First-principles data

transition-state theory on HSE06-D3(BJ)//r2SCAN+rVV10 predicts that the reaction O-H* + B(OMe)3 → O-B(OMe)2* + MeOH (first ligand exchange) on α-cristobalite SiO2(101) slab with 4.9 single Si–OH groups per square nanometer of surface (A_cell = 1.63 nm²) (remark: r2SCAN+rVV10 missed its lab check on barriers) has a log10 of the rate constant of crossing the barrier in s⁻¹ (from the adsorbed state, 100 °C) of -2.4, a log10 of the rate constant of crossing the barrier in s⁻¹ (from the adsorbed state, 200 °C) of 0.6, a log10 of the rate constant of crossing the barrier in s⁻¹ (from the adsorbed state, 300 °C) of 2.4 and a log10 of the rate constant of crossing the barrier in s⁻¹ (from the adsorbed state, 400 °C) of 3.8.
transition-state theory on r2SCAN+rVV10 gives the etch step (*N)SiF3 + Cl(g) → *N• + SiClF3(g) (Cl• breaking the last Si-N back bond, from the Si side; once the site has reacted with 2 HF) on β-Si3N4(0001) surface terminated with 6.0 F and 6.0 NH per nm² (1.50 nm² slab cell) (remark: this method missed its lab check on barriers; semilocal DFT tends to lower or remove radicals' barriers) a log10 of the rate constant of crossing the barrier in s⁻¹ (from the adsorbed state, 25 °C) of 2.4, a log10 of the rate constant of crossing the barrier in s⁻¹ (from the adsorbed state, 250 °C) of 6.6 and a log10 of the rate constant of crossing the barrier in s⁻¹ (from the adsorbed state, 600 °C) of 8.9.